Calculated properties

strontium manganese molybdenum oxide (Sr2MnMoO6) (No. 14) by r2SCAN+U => calculated density 5.46 g/cm³, signed distance to the hull of all other phases (positive above) -14 meV atom⁻¹; vs measured: Sr2MnMoO6 ((NH4)3FeF6 type, Fm-3m): density 5.516 g/cm³ (X-ray density)